crystal, system, method, remark, bond dissociation energy at 0 K [eV]
the gas-phase dissociation SiClBr → SiBr + Cl, -, B2GP-PLYP-D3(BJ)//ωB97X-D3(BJ), not checked against measurements, 4.33
reaction TiCl(NH₂)(g) → Ti(NH₂)(g) + Cl(g), -, CCSD(T)//ωB97X-D3(BJ), not checked against measurements, 5.17
gas-phase dissociation ZnMe2 → ZnMe + CH3, -, r2SCAN-D4//ωB97X-D3(BJ), not checked against measurements, 2.94
reaction C₂F₃Br(g) → C₂F₃(g) + Br(g), parent molecule: bromotrifluoroethylene, r2SCAN-D4//ωB97X-D3(BJ), not checked against measurements, 3.41
the gas-phase dissociation SnMe2(NMe2) → SnMe(NMe2) + CH3, -, B2GP-PLYP-D3(BJ)//ωB97X-D3(BJ), not checked against measurements, 1.11
gas-phase dissociation InMe2(NiPr2) → InMe(NiPr2) + CH3, -, PBE0-D3(BJ)//ωB97X-D3(BJ), not checked against measurements, 2.62
removal of CO from gaseous Ru(CO)₃ to leave Ru(CO)₂, -, ωB97M-V//ωB97X-D3(BJ), not checked against measurements, 1.53
gas-phase dissociation APTES → CH3CH2OSi(O)(OCH2CH3)CH2CH2CH2NH2 + C2H5, parent molecule: (3-aminopropyl)triethoxysilane, PBE0-D3(BJ)//ωB97X-D3(BJ), not checked against measurements, 3.65
gas-phase dissociation TiCl4(SMe2) → TiCl3(SMe2) + Cl, -, B2GP-PLYP-D3(BJ)//ωB97X-D3(BJ), not checked against measurements, 3.44
gas-phase dissociation SiMe2(OSiMe3)2 → SiMe2(OSiMe3) + OSiMe3, parent molecule: octamethyltrisiloxane, ωB97M-V//ωB97X-D3(BJ), not checked against measurements, 6.13
gas-phase dissociation Co(acac)3 → Co(acac)2 + acac, acac: acetylacetonato, ωB97M-V//ωB97X-D3(BJ), not checked against measurements, 1.81
gas-phase dissociation PCl2(NEtMe) → PCl2 + NEtMe, -, ωB97M-V//ωB97X-D3(BJ), not checked against measurements, 3.11
removal of CO from gaseous W(CO)₃(PH₃) to leave W(CO)₂(PH₃), -, B2GP-PLYP-D3(BJ)//ωB97X-D3(BJ), not checked against measurements, 2.44
removal of SiH₃ from gaseous Co(SiH₃)(CO)₂ to leave Co(CO)₂, -, PBE0-D3(BJ)//ωB97X-D3(BJ), not checked against measurements; the double hybrid and the other functionals disagree; a ground state's spin is unsure, 1.92
Co(SiCl₃) → Co + SiCl₃ (gas phase), -, CCSD(T)//ωB97X-D3(BJ), not checked against measurements, 2.81
gas-phase dissociation GeF(dmamp) → Ge(dmamp) + F, dmamp: 1-dimethylamino-2-methyl-2-propoxo, r2SCAN-D4//ωB97X-D3(BJ), not checked against measurements, 5.70
gas-phase dissociation Rh(iPr-amd)(CO)2 → Rh(iPr-amd)(CO) + CO, "iPr-amd: N,N'-diisopropylacetamidinato", ωB97M-V//ωB97X-D3(BJ), not checked against measurements, 2.04
the gas-phase dissociation ReO3Br → ReO3 + Br, -, ωB97M-V//ωB97X-D3(BJ), not checked against measurements, 3.40
removal of SH from gaseous Ga(SH)₃ to leave Ga(SH)₂, -, CCSD(T)//ωB97X-D3(BJ), not checked against measurements, 3.49
reaction TiH₂Cl₂(g) → TiH₂Cl(g) + Cl(g), -, CCSD(T)//ωB97X-D3(BJ), not checked against measurements; some of this molecule's thresholds have a large triples correction, 4.48
gas-phase dissociation BH2(NMe2) → BH2 + NMe2, -, r2SCAN-D4//ωB97X-D3(BJ), not checked against measurements, 5.32
reaction (SiCl₃)₂O(g) → SiCl₃OSiCl₂(g) + Cl(g), parent molecule: hexachlorodisiloxane, B2GP-PLYP-D3(BJ)//ωB97X-D3(BJ), not checked against measurements, 4.73
gas-phase dissociation Mo(cod)(CO)4 → Mo(CO)4 + cod, "cod: 1,5-cyclooctadiene", ωB97M-V//ωB97X-D3(BJ), not checked against measurements, 2.35
gas-phase dissociation GaMe2(OtBu) → GaMe2 + OtBu, -, PBE0-D3(BJ)//ωB97X-D3(BJ), not checked against measurements, 3.93
the gas-phase dissociation SiH2(NEtMe) → SiH(NEtMe) + H, -, CCSD(T)//ωB97X-D3(BJ), not checked against measurements, 2.10
the gas-phase dissociation OsOCl3 → OsOCl2 + Cl, -, CCSD(T)//ωB97X-D3(BJ), not checked against measurements; some of this molecule's thresholds have a large triples correction, 2.40
splitting of MnH(g) into atomic manganese and atomic hydrogen, -, B2GP-PLYP-D3(BJ)//ωB97X-D3(BJ), not checked against measurements; a ground state's spin is unsure, 1.44
gas-phase dissociation SiBr(NMe2)2 → SiBr(NMe2) + NMe2, -, r2SCAN-D4//ωB97X-D3(BJ), not checked against measurements, 1.98
the gas-phase dissociation S(OH)(OEt) → S(OEt) + OH, -, PBE0-D3(BJ)//ωB97X-D3(BJ), not checked against measurements, 3.04
gas-phase dimer dissociation [AlH₃]2 → 2 AlH₃, -, B2GP-PLYP-D3(BJ)//ωB97X-D3(BJ), not checked against measurements, 1.44
the gas-phase dissociation SiHClBr → SiClBr + H, -, r2SCAN-D4//ωB97X-D3(BJ), not checked against measurements, 2.21
the gas-phase dissociation HNMe2 → NHMe + CH3, parent molecule: dimethylamine, B2GP-PLYP-D3(BJ)//ωB97X-D3(BJ), not checked against measurements, 3.34